First-principles data

| Compound | Symmetry | Case | lab value | Functional | Remark | Result |
|---|---|---|---|---|---|---|
| WAlO4 | C2/m | under biaxial strain of +2.4% in the (001) plane, other dimensions fixed | - | DFT-PBEsol | - | elastic strain energy 19.38 meV per atom; avg. in-plane stress (+ = tension) 12.87 GPa |
| WTiSi2C4 | P3m1 | P3m1 order with 40% unlike pairs | - | rSCAN | doubtful: it includes the strain energy of another functional's geometry | energy per atom referenced to the P3m1-ordered phase with 20% unlike pairs 65.96 meV per atom |
| Hf2CoGe | P21/m | - | - | SevenNet-0 (machine-learned potential) | doubtful: it relaxed to a cell whose proportions differ from the given one's by over 8% | lowest zone-center optical phonon frequency (negative if imaginary) 66.91 cm^-1 |
| Sc2TlInSe4 | P2/m | - | - | hybrid DFT (HSE06) | - | calculated band gap 0.74 eV |
| C30H36Br2N2O4 | P-1 | at p = 1.5 GPa | - | rVV10 | doubtful: the cell isn't fully relaxed; without LO-TO splitting | highest-frequency Γ mode without LO–TO splitting 3139 cm^-1 |
| Cu2HgSnS4 | I-42m | -2% biaxial strain in the (001) plane | unstrained Cu2HgSnS4 (stannite, I-42m): a = 5.566, c = 10.88 Å (300 K); unstrained Cu2HgSnS4 (tetragonal, I-42m): density = 5.56 g/cm³ (directly measured, not X-ray) | DFT (r2SCAN) | - | a 5.477 Å; lattice parameter c 11.22 Å; ρ_calc 5.669 g/cm³; mean distance to the closest neighbouring atom 2.345 Å; minimum first-shell coordination distance d_min of Sn 2.438 Å; maximum first-shell bond length around tin 2.438 Å |
| HfTi2SnS8 | P3m1 | at p = 1 GPa | - | HSE06+D3 | - | calculated band gap 1.15 eV |
| Cu3AsCl3 | Pm | - | - | GAM | - | formation energy -0.31 eV per atom |